Formula; Symmetry; System; Functional; Remark; Result
InAlN2; P3m1, trigonal; (0001) biaxial strain, ε∥ = +1.5%, ε⊥ = 0; MACE-MPA-0 (machine-learned potential); -; "strain energy 5.730 meV atom⁻¹; mean in-plane stress (negative in compression) 4.427 GPa"
In2BAs3; P3m1; +0.5% uniaxial strain along [0001]; MACE-MPA-0 (machine-learned potential); -; "strain energy 0.187 meV atom⁻¹; uniaxial stress (tension positive) 0.478 GPa"
CuAlI4; -; two-dimensional (2D) nanosheet, biaxially strained in plane by +1%; PBE+D3(BJ); -; "strain energy 1.229 meV atom⁻¹; mean in-plane 2D stress (positive = tensile) 0.457 N/m"
GeSi2N4; R3m, rhombohedral; uniaxial strain ε = +2.4% along [1-100]; DFT (PBE); doubtful; strain energy 7.791 meV atom⁻¹
LaLuO3; Pnma; -3% uniaxial strain along [010]; DFT (PBE); -; "strain energy 7.241 meV atom⁻¹; uniaxial stress (tension positive) -5.250 GPa"
CuPt-ordered In2PAs; R3m; -2% biaxial strain in the (0001) plane; GFN1-xTB (tight binding); -; "strain energy 6.914 meV atom⁻¹; mean in-plane stress (negative in compression) -2.043 GPa"
YAl3N4; Cmmm, orthorhombic; (001) plane strained biaxially by +1.5%; MACE-MPA-0+D3(BJ) (machine-learned potential); -; "strain energy 7.121 meV atom⁻¹; mean in-plane stress (negative in compression) 7.472 GPa"
LiPF6; R-3, rhombohedral; (0001) plane strained biaxially by +3%; PBE+D4; -; "strain energy 0.664 meV atom⁻¹; mean in-plane stress (negative in compression) 0.931 GPa"
rock-salt LaP; -; (001) plane strained biaxially by +3%; PBE+D3(BJ); -; "strain energy 27.46 meV atom⁻¹; mean in-plane stress (negative in compression) 5.045 GPa"
LaLuAl2O6; Pmma, orthorhombic; (010) plane strained biaxially by -2.4%; DFT (PBE); -; "strain energy 17.49 meV atom⁻¹; mean in-plane stress (negative in compression) -11.08 GPa"
W3Se5S; -; two-dimensional (2D) nanosheet, biaxially strained in plane by +2%; revPBE; -; "strain energy 10.49 meV atom⁻¹; mean in-plane 2D stress (positive = tensile) 2.650 N/m"
HInO2; Pmn21, orthorhombic; uniaxial strain ε = +3% along [001]; DFT (PBEsol); -; "strain energy 4.331 meV atom⁻¹; uniaxial stress (tension positive) 4.836 GPa"
InAlO3; R3m, rhombohedral; uniaxial [0001] strain of +1.6%, laterally clamped; SevenNet-l3i5+D3(BJ) (machine-learned potential); -; "strain energy 2.624 meV atom⁻¹; uniaxial stress (tension positive) 4.694 GPa"
monoclinic NaOH; -; uniaxial strain ε = -1% along [100]; DFT (PBE); -; "strain energy 0.336 meV atom⁻¹; uniaxial stress (tension positive) -0.751 GPa"
Al2NP; P3m1, trigonal; uniaxial [1-100] strain of +2.4%, laterally clamped; PW91; -; "strain energy 4.851 meV atom⁻¹; uniaxial stress (tension positive) 4.106 GPa"
Zr2NbV2Re; C2/m, monoclinic; (010) plane strained biaxially by -1.5%; PET-MAD-S 1.6 (machine-learned potential); -; "strain energy 6.634 meV atom⁻¹; mean in-plane stress (negative in compression) -4.033 GPa"
tetragonal PbTiO3; P4mm; +1% biaxial strain in the (001) plane, other dimensions held; DFT (PBE); -; "strain energy 1.815 meV atom⁻¹; mean in-plane stress (negative in compression) 2.408 GPa"
δ′-Ti2N; I41/amd, tetragonal; (001) plane strained biaxially by -2%; GFN1-xTB (tight binding); -; "strain energy 6.905 meV atom⁻¹; mean in-plane stress (negative in compression) -4.978 GPa"
Si5CGe4; I-4m2, tetragonal; (001) plane strained biaxially by +1%; PET-OMAD-S (machine-learned potential); -; "strain energy 1.775 meV atom⁻¹; mean in-plane stress (negative in compression) 1.509 GPa"
wurtzite ZnO; P63mc, hexagonal; (0001) plane strained biaxially by +3%; BLYP; -; "strain energy 13.86 meV atom⁻¹; mean in-plane stress (negative in compression) 5.909 GPa"
Ga4PAs2Sb; Pm; -2.4% biaxial strain in the (001) plane; GFN1-xTB (tight binding); -; "strain energy 10.49 meV atom⁻¹; mean in-plane stress (negative in compression) -2.866 GPa"
InGaPSb; R3m, rhombohedral; (0001) plane strained biaxially by -1%; PET-OMAD-S (machine-learned potential); -; "strain energy 1.738 meV atom⁻¹; mean in-plane stress (negative in compression) -1.051 GPa"
Nb4AlTe8; F-43m, cubic; (111) plane strained biaxially by -3%; PET-OMAD-S (machine-learned potential); -; "strain energy 16.08 meV atom⁻¹; mean in-plane stress (negative in compression) -3.548 GPa"
TiCrN2; P-3m1; +1% biaxial strain in the (0001) plane, other dimensions held; PET-OMat-S (machine-learned potential); -; "strain energy 3.054 meV atom⁻¹; mean in-plane stress (negative in compression) 5.217 GPa"